According to BEEF-vdW, a (10-10)-oriented FeCo4Pt surface [P6/mmm] (13.8-Å-thick slab) has a work function of 4.56 eV.
According to DFT (r2SCAN), MgZnO2 [Pmmn] (remark: doubtful: it includes the strain energy of another functional's geometry) has a formation energy of -2.30 eV/atom.